crystal; space group; system; method; result
PdNi3; R-3m; (11-20) surface, 5.1 Å film; vdW-DF2; "electronic density of states near the Fermi level (within about 0.2 eV) 1.775 states/eV per atom; degree of spin polarisation around E_F -79.58 %; largest local spin magnetic moment μ_spin 0.785 Bohr magnetons"
Y4ScSe4; I4/m; -; DFT-r2SCAN; electronic density of states near the Fermi level (within about 0.2 eV) 0.710 states/eV per atom